AlSb (aluminum antimonide) (space group Cmcm) by PBEsol+D3(BJ) (remark: doubtful: it relaxed to a cell whose proportions differ from the given one's by over 8%) → density of states within about 0.2 eV of the Fermi level 0.308 states/eV per atom, mean Fermi velocity 8.957 10⁵ m/s, energy relative to the zinc blende structure 38.38 meV/atom